## gas-phase reaction Ge(OtBu)4 → Ge(OH)(OtBu)3 + Me2C=CH2
r2SCAN-D4//PBE0-D3(BJ) results
remark: not checked against measurements
enthalpy of activation at 298 K (one step): 204.8 kJ mol⁻¹

## the gas-phase reaction RuHBr2 → RuBr + HBr
CCSD(T)//PBE0-D3(BJ) results
remark: not checked against measurements; the saddle lies below the separated products; the program warned about an electronic state
enthalpy of activation at 298 K (one step): 138.3 kJ mol⁻¹

## the gas-phase reaction IrF5 + NH3 → IrF4(NH2) + HF
CCSD(T)//PBE0-D3(BJ) results
remark: not checked against measurements; the reactants first form a complex; the products need a change of spin; the barrier from the reactants' complex may be much higher
one-step enthalpic barrier at 298 K, measured from the isolated reactants: -120.8 kJ mol⁻¹

## formation of CuH₂I from CuI and H₂ by gas-phase oxidative addition
ωB97M-V//ωB97X-D3(BJ) results
remark: this method missed its lab check on activation energies
transition-state enthalpy relative to the separated reactants at 298 K for the triplet pathway: 328.5 kJ mol⁻¹

## gas-phase reaction SiEt(NMe2)3 → SiH(NMe2)3 + C2H4
ωB97M-V//PBE0-D3(BJ) results
remark: not checked against measurements
enthalpy of activation at 298 K (one step): 361.8 kJ mol⁻¹
activation Gibbs energy ΔG‡ at 298 K and 1 bar for a single step: 370 kJ mol⁻¹
activation Gibbs energy ΔG‡ at 500 K and 1 bar for a single step: 376 kJ mol⁻¹
activation Gibbs energy ΔG‡ at 700 K and 1 bar for a single step: 381 kJ mol⁻¹

## WF₆ + SiH₄ → W(SiH₃)F₅ + HF (silylation, gas phase)
PW6B95-D3(BJ)//ωB97X-D3(BJ) results
remark: not checked against measurements
activation enthalpy at 298 K relative to the separated reactants on the singlet surface: 209.9 kJ mol⁻¹

## the gas-phase reaction GeH3(OSiMe3) → GeH2 + SiMe3(OH)
CCSD(T)//PBE0-D3(BJ) results
remark: not checked against measurements
enthalpy of activation at 298 K (one step): 244.1 kJ mol⁻¹

## the gas-phase reaction AlCl2(NHEt) → AlHCl2 + HN=CHMe
ωB97M(2)//PBE0-D3(BJ) results
remark: not checked against measurements; the saddle lies below the separated products
enthalpy of activation at 298 K (one step): 148.0 kJ mol⁻¹

## gas-phase reaction GeEtCl3 → GeHCl3 + C2H4
CCSD(T)//PBE0-D3(BJ) results
remark: not checked against measurements
enthalpy of activation at 298 K (one step): 366.9 kJ mol⁻¹

## gas-phase conversion of Ir(CH₂CHCH₂)(CO)₃ to Ir(NH₂NH)(CO)₃ via protonolysis by N₂H₄ with release of CH₃CHCH₂
r2SCAN-D4//ωB97X-D3(BJ) results
remark: the same calculation in ωB97M-V missed its lab check on activation energies
activation enthalpy at 298 K relative to the separated reactants on the singlet surface: 30.5 kJ mol⁻¹

## gas-phase reaction GaCl2(NHiPr) → GaCl2(NH2) + propene
CCSD(T)//PBE0-D3(BJ) results
remark: not checked against measurements
enthalpy of activation at 298 K (one step): 309.5 kJ mol⁻¹

## gas-phase reaction Al(N(CH3)2)2Cl → AlH(N(CH3)2)Cl + CH3NCH2
ωB97M(2)//PBE0-D3(BJ) results
remark: the same calculation in ωB97M-V missed its lab check on main-group barriers
activation enthalpy at 298 K (one step): 180.2 kJ mol⁻¹

## gas-phase reaction TiCp2Me2 + HF → TiCpMe2F + CpH
ωB97M-V//PBE0-D3(BJ) results
remark: not checked against measurements; the barrier from the reactants' complex may be much higher
one-step enthalpic barrier at 298 K, measured from the isolated reactants: 69.1 kJ mol⁻¹
Gibbs free energy of activation at 298 K and 1 bar (one step, relative to separated reactants): 109 kJ mol⁻¹
Gibbs free energy of activation at 500 K and 1 bar (one step, relative to separated reactants): 137 kJ mol⁻¹
Gibbs free energy of activation at 700 K and 1 bar (one step, relative to separated reactants): 165 kJ mol⁻¹

## gas-phase ligand exchange between Rh(CH₂CHCH₂)₃ and Al(CH₃)₃ to form Rh(CH₂CHCH₂)₂(CH₃) and Al(CH₂CHCH₂)(CH₃)₂
PW6B95-D3(BJ)//ωB97X-D3(BJ) results
remark: not checked against measurements; the saddle lies below the separated products; part of the path wasn't followed, so the barrier may be higher; a lower saddle may exist
activation enthalpy at 298 K relative to the separated reactants on the singlet surface: 46.0 kJ mol⁻¹

## gas-phase reaction Si3H8 → Si(SiH3)2 + H2
ωB97M-V//PBE0-D3(BJ) results
remark: this method missed its lab check; the saddle lies below the separated products
enthalpy of activation at 298 K (one step): 195.2 kJ mol⁻¹
activation Gibbs energy ΔG‡ at 298 K and 1 bar for a single step: 194 kJ mol⁻¹
activation Gibbs energy ΔG‡ at 500 K and 1 bar for a single step: 193 kJ mol⁻¹
activation Gibbs energy ΔG‡ at 700 K and 1 bar for a single step: 193 kJ mol⁻¹

## SiH₃N(CH₂)(CH₃) + H₂ abstraction channel of the gas-phase H + SiH₃N(CH₃)₂ reaction
r2SCAN-D4//ωB97X-D3(BJ) results
remark: the same calculation in ωB97M-V missed its lab check on activation energies
enthalpy of the doublet transition state relative to the separated reactants at 298 K: -17.1 kJ mol⁻¹

## Ti(CH₃)Cl₃ + Si₂H₆ → Ti(SiH₃)Cl₃ + SiH₃CH₃ (silylation, gas phase)
PBE0-D3(BJ)//ωB97X-D3(BJ) results
remark: not checked against measurements; a lower saddle may exist
activation enthalpy at 298 K relative to the separated reactants on the singlet surface: 126.1 kJ mol⁻¹

## gas-phase reaction SiH3(tBu) → SiH2 + isobutane
r2SCAN-D4//PBE0-D3(BJ) results
remark: the same calculation in ωB97M-V missed its lab check
enthalpy of activation at 298 K (one step): 263.6 kJ mol⁻¹

## gas-phase reaction TiCp(NMe2)3 + NH3 → TiCp(NH2)(NMe2)2 + HNMe2
r2SCAN-D4//PBE0-D3(BJ) results
remark: not checked against measurements; the barrier from the reactants' complex may be much higher
one-step enthalpic barrier at 298 K, measured from the isolated reactants: 59.9 kJ mol⁻¹

## the gas-phase abstraction Rh(C2H4)2(acac) + CH3 → Rh(CH3C(O)CHC(CH2)O)(C2H4)2 + CH4, acac: acetylacetonate
PBE0-D3(BJ)//ωB97X-D3(BJ) results
remark: the same calculation in ωB97M-V missed its lab check on activation energies
enthalpy of the doublet transition state relative to the separated reactants at 298 K: 23.5 kJ mol⁻¹

## the gas-phase reaction AsH2(iPr) → AsH3 + propene
ωB97M-V//PBE0-D3(BJ) results
remark: not checked against measurements
enthalpy of activation at 298 K (one step): 267.8 kJ mol⁻¹
activation Gibbs energy ΔG‡ at 298 K and 1 bar for a single step: 267 kJ mol⁻¹
activation Gibbs energy ΔG‡ at 500 K and 1 bar for a single step: 266 kJ mol⁻¹
activation Gibbs energy ΔG‡ at 700 K and 1 bar for a single step: 265 kJ mol⁻¹

## the gas-phase reaction GaMe3 + NH3 → GaMe2(NH2) + CH4
ωB97M(2)//PBE0-D3(BJ) results
remark: not checked against measurements; the barrier from the reactants' complex may be much higher
one-step enthalpic barrier at 298 K, measured from the isolated reactants: 72.7 kJ mol⁻¹

## gas-phase reaction PH2(tBu) + NH3 → PH2(NH2) + isobutane
PBE0-D3(BJ) results
remark: not checked against measurements; the barrier from the reactants' complex may be much higher
one-step enthalpic barrier at 298 K, measured from the isolated reactants: 267.2 kJ mol⁻¹
entropy change from separated reactants to the transition state of one step (298 K, 1 bar): -145 J/(mol K)

## gas-phase reaction InCl2(NEtMe) → InHCl2 + MeN=CHMe
PBE0-D3(BJ) results
remark: not checked against measurements
enthalpy of activation at 298 K (one step): 144.2 kJ mol⁻¹
entropy of activation at 298 K and 1 bar (one step): -8 J/(mol K)